Computed values

Ti-Fe-Zn compound Ti3Fe2Zn in No. 123, at 2.5 GPa by LDA -> density of states within about 0.2 eV of the Fermi level 0.508 states/eV per atom
copper vanadium sulfide Cu2VS4 in No. 111 by r²SCAN+rVV10 -> density of states within about 0.2 eV of the Fermi level 0.769 states/eV per atom
La-Ir-Al compound LaIrAl3 in No. 107 by HSE06 -> density of states within about 0.2 eV of the Fermi level 0.519 states/eV per atom, shear modulus (Hill average) 36.38 GPa, Young's modulus (Hill average) 96.68 GPa, elastic constant C11 139.8 GPa, elastic constant C12 48.98 GPa, elastic constant C13 81.29 GPa
In3 Sb1 Te2 in No. 71, at 0.5 GPa by BLYP -> density of states within about 0.2 eV of the Fermi level 0.358 states/eV per atom
calcium platinum gold nitride Ca2PtAuN in No. 123 by HSE06 -> density of states within about 0.2 eV of the Fermi level 0.391 states/eV per atom, shear modulus (Hill average) 40.78 GPa, Young's modulus (Hill average) 104.7 GPa, elastic constant C11 119.5 GPa, elastic constant C12 28.29 GPa, elastic constant C13 60.05 GPa
In-Zn-Sn compound In3Zn2Sn in No. 123 by PBEsol -> density of states within about 0.2 eV of the Fermi level 0.433 states/eV per atom
Pt-Au-Zn compound Pt2AuZn3 in No. 123 by rSCAN -> density of states within about 0.2 eV of the Fermi level 0.258 states/eV per atom
Cl2 F2 K1 Ti1 in No. 123 by r²SCAN+rVV10 -> density of states within about 0.2 eV of the Fermi level 0.354 states/eV per atom, spin polarisation near the Fermi level 100 %, largest spin moment on one atom 0.903 μB
Ti-W-In compound Ti4WIn3 in No. 123 by rev-vdW-DF2 -> density of states within about 0.2 eV of the Fermi level 0.825 states/eV per atom
Al1 Ga2 N2 Sb1 in No. 156 by vdW-DF-cx -> density of states within about 0.2 eV of the Fermi level 0.205 states/eV per atom
Ga5AsSb4 in R3m by AM05 -> density of states within about 0.2 eV of the Fermi level 0.035 states/eV per atom
Ti-Co-Ni compound Ti3Co2Ni3 in No. 189 by SG4 -> density of states within about 0.2 eV of the Fermi level 0.868 states/eV per atom